Calculated properties

IrV3O9 [C2/c]
functional: r2SCAN+U
remark: without LO-TO splitting
maximum zone-center phonon frequency (no LO-TO splitting): 966 cm⁻¹

AlS3Te [P2_1/c]
functional: r2SCAN+rVV10
remark: without LO-TO splitting
maximum zone-center phonon frequency (no LO-TO splitting): 505 cm⁻¹

Ca2MnTiO6 [I4/m]
functional: r2SCAN+U
remark: has imaginary modes; without LO-TO splitting
maximum zone-center phonon frequency (no LO-TO splitting): 829 cm⁻¹

trilithium tantalate [Pmn2_1]
functional: r²SCAN
remark: without LO-TO splitting
maximum zone-center phonon frequency (no LO-TO splitting): 848 cm⁻¹

K3NbS4 [Pnma]
functional: r2SCAN+rVV10
remark: without LO-TO splitting
maximum zone-center phonon frequency (no LO-TO splitting): 464 cm⁻¹

Cu2GeO3 [Cc]
functional: r²SCAN
remark: without LO-TO splitting
maximum zone-center phonon frequency (no LO-TO splitting): 785 cm⁻¹

SrCaZnF6 [P-31c]
functional: r²SCAN
remark: without LO-TO splitting
maximum zone-center phonon frequency (no LO-TO splitting): 453 cm⁻¹

CaB3O5(OH) [Pna21]
functional: r²SCAN
remark: without LO-TO splitting
maximum zone-center phonon frequency (no LO-TO splitting): 3590 cm⁻¹

Cs3NpO4(OH)2·3H2O [C2/c]
functional: r²SCAN
remark: without LO-TO splitting
maximum zone-center phonon frequency (no LO-TO splitting): 3714 cm⁻¹

lithium zinc orthophosphate [Pna2_1]
functional: r²SCAN
remark: without LO-TO splitting
maximum zone-center phonon frequency (no LO-TO splitting): 1147 cm⁻¹

AuNb(PO4)2 [C2/m]
functional: r²SCAN
remark: has imaginary modes; without LO-TO splitting
maximum zone-center phonon frequency (no LO-TO splitting): 1236 cm⁻¹

Ba2Se4V [P2_1/m]
functional: r2SCAN+rVV10
remark: without LO-TO splitting
maximum zone-center phonon frequency (no LO-TO splitting): 372 cm⁻¹